Computed values

We ran DFT (r2SCAN) on the (010) surface of NbCo (space group Pnma) (4.0 Å film) and found that its electron work function is 4.49 eV. We ran MACE-MPA-0 (machine-learned potential) on a Co-for-Ni substitution (Co_{Ni}) in nickel zinc arsenide NiZnAs (space group No. 216) (1 in every 8 substituted) and found that its substitutional energy is 0.37 eV. When Y5GaGe3 (space group Cm) is calculated with DFT (PBEsol), the mean density of states in a window of roughly ±0.4 eV centred on E_F is 0.685 states/eV per atom and the alloy formation enthalpy from the C2/m parent compounds Y5Ga4 and Y5Ge4 is -18.77 meV/atom. When Ba2CrNbO6 (space group Fm-3m) is calculated with r2SCAN-L (remark: not the ground state), the net magnetic moment μ is 0.30 μB/atom.